Simulation summary

MnB [Cmcm], (001) surface, 8.8 Å film by r²SCAN+rVV10 → calculated energy band gap 0.00 eV [experiment: bulk MnB (Pnma): band gap 0 eV (a metal, no gap)]
Ba3Ta2O7 [I4/mmm] by DFT (r2SCAN) → density of states within about 0.4 eV of the Fermi energy 0.253 states/eV per atom
(100)-oriented BiAlO3 surface [Pnma, no. 62], 8.1 Å slab by DFT (PBEsol) → EA 3.19 eV
MgAg6Al [P4/mmm, no. 123], Hg on the Al site, 1/4 substitution by r²SCAN+rVV10 → substitution energy 0.19 eV
(10-10)-oriented Hf6AgSb2 surface [P-62m, no. 189], 6.7 Å slab by DFT (r2SCAN) → nearest-neighbor distance averaged over all atoms 2.877 Å, z_max − z_min of the slab's atomic positions 4.805 Å, shortest interatomic contact 2.749 Å
BaSr2RhO5 [Immm], (100) surface, 7.6 Å film by DFT (PBEsol) → surface energy σ 1.00 J m⁻²
Ti2NiB2 [P4/mbm, no. 127], Mn on the Ni site, 1/8 substitution by DFT (r2SCAN) → substitution energy 0.25 eV
Hf3Si, (100) slab, thickness ≈ 11 Å, Ti substituted for the outermost Hf by DFT (r2SCAN) → vacuum work function 3.84 eV
Y3Pt2PdIn2Sn [Amm2], (010) surface, 13.3 Å film by optB88-vdW (remark: doubtful) → density of states within about 0.2 eV of the Fermi energy 0.630 states/eV per atom
Ga6Al2AsSb7 [P3m1], neutral As-on-Al antisite (site 1 of 2), 48-atom cell by HSE12s (remark: doubtful) → total spin magnetic moment of the cell 0.499 μ_B, largest local spin magnetic moment μ_spin 0.046 μ_B
TaWS4 [Pmmn, no. 59], 2D sheet, 1-layer slab by rev-vdW-DF2 (remark: doubtful: it includes the strain energy of another functional's geometry) → enthalpy of formation -1.02 eV per atom
In2Al2Ga2Te5Se [Cm, no. 8] by rev-vdW-DF2 → enthalpy of formation -0.36 eV per atom
Sr2MgPd3Ge4 [P-4m2], neutral Mg-on-Pd antisite (5-fold site), 30-atom cell, from the pure elements by MACE-MPA-0 (machine-learned potential) → energy of formation 1.03 eV
Ge15Si [Cm, no. 8], neutral Si-site vacancy, 64-atom supercell by hybrid DFT (HSE06) → calculated HOMO-LUMO energy gap ΔE_HL 0.000 eV
Ru4Ta3NbC6 [P1] by DFT (PBEsol) → atomic volume 11.6 Å³ per atom
hcp Ru, substitutional Be atom, 1/36 substitution by vdW-DF-cx (remark: doubtful: it includes the strain energy of another functional's geometry) → substitution energy 0.61 eV